First-principles data

r2SCAN+rVV10 run on KZnInBr4 (P21/m) finished: In 5p orbital occupancy per atom = 0.8, Br 4p orbital occupancy per atom = 5.6, occupied Br 4p band center relative to the valence band maximum = -2.01 eV
r²SCAN run on RuIrS4 (P21/c) finished: nearest-neighbour Ru–S distance = 2.33 Å, nearest-neighbour Ir–S distance = 2.34 Å, S–S nearest-neighbor distance = 2.34 Å
r²SCAN run on NbCoIr (P63/mmc) finished: ρλ figure of merit along the worst transport axis = 26.5 ×10⁻¹⁶ Ω m²
r²SCAN run on YCo2Cu (R3m) finished: d(log moment)/d(log volume) = 0.78, bulk modulus of elasticity = 103 GPa
r2SCAN+U run on Sr2CoGaO5 (Cmc21) finished: antiferromagnetic-to-paramagnetic transition temperature = 43 K, mean-field estimate of the ordering temperature = 93 K, paramagnetic Curie–Weiss temperature = 64 K, spin wave (SW) bandwidth W_SW = 22 meV, speed of the fastest magnons = 2.2 km s⁻¹, spin-wave velocity along the slowest direction = 1.1 km s⁻¹
r2SCAN+rVV10 run on Pb2PtCl6 (P21/c) finished: mean Bader atomic volume of lead = 22.9 Å3, mean Bader atomic volume of platinum = 19.5 Å3, mean Bader atomic volume of chlorine = 27.0 Å3
r2SCAN+rVV10 run on Sn2BiAs (R-3m) finished: E_form = 0.03 eV per atom
r2SCAN+rVV10 run on CuCd2Cl6 (C2/m) finished: effective mass of electrons = 2.30 m₀